DFT results

## adsorbate-free Co (0001) facet, surface Co atom (bonded to 9 Co, and to C of the adsorbate; level with the adsorbate-free surface's top heavy atom; one of 2 alike) beside the adsorbed product of the step ZnEt2 → ZnEt* + Et*, adsorbate coverage of 1.19 per nm²
RPBE ΔSCF on r2SCAN+rVV10 geometries results
remark: its lab check passed, but had no case like this; its calibration, in a metal, may not carry over; the product may have lower forms; about the mean of a spin-split line
core-level Co 2p3/2 binding energy (from the Fermi level, calibrated to one measured line): 778.17 eV